According to PBEsol, Reuss's bound at 300 K, orthorhombic RuY3 (Pnma) has a bulk modulus in the Reuss approximation at 300 K calculated with the PBEsol functional of 62.2 GPa. According to PBEsol, Reuss's bound at 300 K, rhombohedral LaP2Th (R-3m) has a bulk modulus in the Reuss approximation at 300 K calculated with the PBEsol functional of 95.9 GPa. At the PBEsol, Reuss's bound at 300 K level, YbAg (Pm-3m) shows a bulk modulus in the Reuss approximation at 300 K calculated with the PBEsol functional of 51.9 GPa. According to PBEsol, Reuss's bound at 300 K, orthorhombic AlSiY (Cmcm) has a bulk modulus in the Reuss approximation at 300 K calculated with the PBEsol functional of 90 GPa.